Q: What does r²SCAN give for Mn4Co8Al3Ge (R-3m)?
A: The NN Mn–Co separation is 2.42 angstrom, the NN Co–Ge separation is 2.43 angstrom and the NN Co–Al separation is 2.45 angstrom.

Task: estimate the r2SCAN+rVV10 result for C12H24N2O2 (P21/c).
Answer: NN H–O separation 1.01 angstrom, NN H–N separation 1.02 angstrom and NN C–H separation 1.09 angstrom